Calculated properties

At the ωB97M-V//ωB97X-D3(BJ) level, gaseous HfH(iPr)3 (name: hydridotriisopropylhafnium) shows a C 2p character of the orbital vacated on vertical ionization of 59 %, a H 1s character of the orbital vacated on vertical ionization of 17 %, a Hf 5d character of the orbital vacated on vertical ionization of 17 % and an rms radius of the hole orbital for vertical ionization of 1.7 Å.

At the PBE0-D3(BJ) level, gaseous RuF2 (remark: spin-orbit coupling is treated only roughly) shows a r(Ru-F) between the central atom and the ligand of 1.870 Å, an intrinsic atomic orbital charge on the central Ru of 1.19 e and a Q_Bader of the central Ru of 1.31 e.

At the DFT-r2SCAN level, F migration by the interstitial mechanism in Pd2Si (space group P-62m) (at the highest saddle for diffusion in three dimensions, F next to 1 Si) shows a shortest fluorine-silicon distance of 1.67 Å, a distance from F to the nearest ideal Si lattice site of 1.37 Å and a site-to-site distance d for the F jump of 3.03 Å.

At the transition-state theory with Eckart tunneling on PBE0-D3(BJ)//ωB97X-D3(BJ) (ωB97X-V for some structures) level, the gas-phase silylation Ni(acac)2 + SiH4 → Ni(SiH3)(acac) + Hacac (Hacac: acetylacetone (enol), acac: acetylacetonate) (remark: not checked against measurements; a ground state's spin is unsure) shows a log10(k∞/cm³ molecule⁻¹ s⁻¹) at 100 °C of -31.1, a log10(k∞/cm³ molecule⁻¹ s⁻¹) at 200 °C of -27.3, a log10(k∞/cm³ molecule⁻¹ s⁻¹) at 300 °C of -24.7 and a log10(k∞/cm³ molecule⁻¹ s⁻¹) at 400 °C of -22.9.

According to LAK + Landauer transport, the Σ51 (551)[1-10] symmetric tilt grain boundary in rock-salt HfN (remark: the same calculation in r2SCAN missed its lab check on pure metals' clean boundaries; a lower structure may exist) has a specific resistance of 0.851 fΩ m², a mean electron reflectivity of 49.4 % and a conductance per area from the Landauer formula of 0.5808 ×10¹⁵ S/m².

At the DFT-r2SCAN level, Hf0.5Zr0.5O2:Sc (6.25 cat%) in the monoclinic P21/c phase with compensating V_O on 1.56% of sites (film constrained in plane to the (001) net of the polar phase, biaxially strained by -1%, own lowest-energy orientation, alloy modeled by one Hf15Zr15Sc2O63 SQS) (remark: not checked against measurements) shows an average clamped static dielectric constant of 18.1, a static εzz at fixed strain, z along the film normal, the long axis along z and the twofold axis normal to z of 15.6, an ε∞ (mean) of 4.68, a lowest principal static κ at fixed strain of 15.3, an intermediate principal low-frequency dielectric constant at constant strain, ionic plus electronic of 19.3 and a greatest principal value of the static relative permittivity tensor at zero strain change of 19.6.

At the r2SCAN-D4/SMD//B3LYP-D4 level, the reaction in which the HF2⁻ anion, accompanied by the NH4⁺ cation, splits the Si–O bond of Si(OSiH3)2(CH3)–OSiH3 (a cluster model of a low-permittivity organosilicate) in water (1 M pre-complexed etchant, +3 explicit H2O, associative route) (remark: this method missed its lab check; in ωB97M-V/SMD it lies below a neighboring minimum, so is no barrier from that side) shows a relative Gibbs energy of TS1 (Si-F formation, 25 °C, separated reactants taken as zero) of 61.8 kJ mol⁻¹ and a ΔG‡ of the second TS (Si–O scission with H transfer, 25 °C) measured from the separated reactants of 63.9 kJ mol⁻¹.

According to scalar-relativistic r2SCAN, a pair of neutral Mg and Cd atoms in vacuum (unrestricted formalism, lowest electronic state obtained) has a S² expectation value at an internuclear distance of 0.2 Å of 0.00, a S² expectation value at an internuclear distance of 0.25 Å of 0.00, a S² expectation value at an internuclear distance of 0.3 Å of 0.00, a S² expectation value at an internuclear distance of 0.35 Å of 0.00, a S² expectation value at an internuclear distance of 0.4 Å of 2.01 and a S² expectation value at an internuclear distance of 0.45 Å of 2.01.